crystal & space group & functional & remark & mixing energy relative to Ni$_4$AuSn and Ni$_4$PdSn in the C2/m structure [meV atom⁻¹] \\
\hline
Ni$_8$PdAuSn$_2$ & P-1 & BEEF-vdW & doubtful: it includes the strain energy of another functional's geometry & 1.425 \\